Task: estimate the transition-state theory on HSE06-D3(BJ)//r2SCAN+rVV10 result for the reaction [C7H18NO2Si]* + Ru(tmm)(CO)3 → [C7H18NO2Si]Ru(tmm)(CO)2* + CO (Ru(tmm)(CO)3 = tricarbonyl(trimethylenemethane)ruthenium) at a full inhibitor layer of (3-aminopropyl)triethoxysilane (bound by APTES + H* → SiC7H18NO2* + C2H6O; 1.4 per nm²), less one molecule per cell, on a-SiO₂ with an OH site density of 4.1 sites/nm² (in-plane cell area 1.45 nm², pressure of the gas 10 Pa) (remark: not checked against measurements; an unconfirmed saddle; one patch of a glass that a learned potential made; the slab has a lower form; with estimated vibrations).
Answer: log10 of the rate constant of the reaction from the adsorbed state in s⁻¹ (250 °C) -11.7

Task: estimate the transition-state theory on optB88-vdW//r2SCAN+rVV10 result for the reaction MoO2Cl2 → MoO2Cl* + Cl* at a full inhibitor layer of trimethoxy(propyl)silane (bound by Si(nPr)(OMe)3 + H* → SiC5H13O2* + CH4O; 2.5 per nm²), less one molecule per cell, on a-HfO₂ with an OH site density of 6.7 sites/nm² (in-plane cell area 1.19 nm², pressure of the gas 10 Pa) (remark: not checked against measurements; from a constrained structure, not a true saddle; one patch of a glass that a learned potential made; with estimated vibrations).
Answer: log10 of the rate constant of the reaction from the adsorbed state in s⁻¹ (400 °C) 8.3

Q: What does transition-state theory on optB88-vdW//r2SCAN+rVV10 give for the reaction Zr(NMe2)4 → Zr(NMe2)3* + NMe2* (Zr(NMe2)4 = tetrakis(dimethylamido)zirconium) at a full inhibitor layer of acetylacetone (enol) (bound by Hacac → C5H7O2* + ½ H2; 2.7 per nm²) on bare Cu(111) (1.48 nm² cell, gas at 10 Pa) (remark: not checked against measurements; a higher saddle may lie on the way; from a constrained structure, not a true saddle; the inhibitors move aside, over an unknown barrier; with estimated vibrations)?
A: The log10 of the rate constant of the reaction from the adsorbed state in s⁻¹ (250 °C) is 0.6.

Task: estimate the transition-state theory on HSE06-D3(BJ)//r2SCAN+rVV10 result for the reaction HfCp2Me2 → Hf(C5H5)2Me* + Me* (HfCp2Me2 = bis(cyclopentadienyl)dimethylhafnium) on amorphous WO₃ with an OH density of 4.1 nm⁻², as a model of native W oxide (in-plane cell area 1.46 nm², pressure of the gas 10 Pa) (remark: r2SCAN+rVV10 missed its lab check on sticking probabilities; one patch of a glass that a learned potential made; with estimated vibrations).
Answer: log10 of the rate constant of the reaction from the adsorbed state in s⁻¹ (250 °C) 8.3

Task: estimate the transition-state theory on ωB97M-V//r2SCAN+rVV10 result for the reaction Mo(CO)6 → Mo(CO)5* + CO at a full inhibitor layer of pivalic acid (bound by tBuCOOH + NH2* → C5H9O2* + NH3; 3.4 per nm²) on NH₂/NH-terminated amorphous Si₃N₄ (4.3 NH₂/nm², 4.3 NH/nm²) (in-plane cell area 1.16 nm², pressure of the gas 10 Pa) (remark: not checked against measurements; from a constrained structure, not a true saddle; its edge-sharing tetrahedra may be unusually reactive; one patch of a glass that a learned potential made; the slab has a lower form; with estimated vibrations).
Answer: log10 of the rate constant of the reaction from the adsorbed state in s⁻¹ (250 °C) -45.5

Q: What does transition-state theory on HSE06-D3(BJ)//r2SCAN+rVV10 give for the reaction EtOH → OEt* + H* (by O-H scission; EtOH = ethanol) on a-Ta₂O₅ with an OH site density of 4.7 sites/nm² (in-plane cell area 1.27 nm², pressure of the gas 10 Pa) (remark: r2SCAN+rVV10 missed its lab check on sticking probabilities; a lower path may exist; one patch of a glass that a learned potential made; the slab has a lower form; with estimated vibrations)?
A: The log10 of the rate constant of the reaction from the adsorbed state in s⁻¹ (250 °C) is 6.1.

Task: estimate the transition-state theory on rev-vdW-DF2//r2SCAN+rVV10 result for the reaction [C2H3O2]* + WF6 → F* + [C2H3O2]WF5* at a full inhibitor layer of acetic acid (bound by AcOH → C2H3O2* + ½ H2; 5.6 per nm²) on bare TiN(100) (1.78 nm² cell, gas at 10 Pa) (remark: not checked against measurements; an unconfirmed saddle; its electronic state is in doubt; the adsorbed precursor is ionized, so this holds only at about one per cell; with estimated vibrations).
Answer: log10 of the rate constant of the reaction from the adsorbed state in s⁻¹ (400 °C) 4.0

Task: estimate the transition-state theory on ωB97M-V//r2SCAN+rVV10 result for the reaction [C6H4N3]* + MoO2Cl2 → Cl* + [C6H4N3]MoO2Cl at a full inhibitor layer of benzotriazole (bound by benzotriazole + OH* → C6H4N3* + H2O; 3.6 per nm²) on a-Al₂O₃ with an OH site density of 7.2 sites/nm² (in-plane cell area 1.11 nm², pressure of the gas 10 Pa) (remark: not checked against measurements; from a constrained structure, not a true saddle; one patch of a glass that a learned potential made; the slab has a lower form; the top may be a constrained point on the way into the layer; with estimated vibrations).
Answer: log10 of the rate constant of the reaction from the adsorbed state in s⁻¹ (400 °C) -1.9